Simulation summary

[PBEsol] (101)-oriented alpha-cristobalite SiO₂ with 4.9 Q3 Si-OH surface sites per nm², band of the O-H stretch of weakly hydrogen-bonded OH bonded to Ga and Si (one mode per cell) at the reacting site before the step Ga-O-H* + HfCl4 → Ga-O-HfCl3* + HCl (earlier: GaMe3 binds at O-H and loses Me as CH4, then H2O replaces the grafted group's Me with OH, releasing CH4 (twice)), computational cell 1.6 nm² in area (remark: another conformer than in r2SCAN+rVV10): mean length of the stretching bonds = 1.004 Å